DFT results

Crystal, Space group, Functional, Volume [Å³/atom]
Ti2CrCo, "Fm-3m, #225", DFT (r2SCAN), 14.1
Au4Bi, "Imma, #74", DFT (r2SCAN), 20.1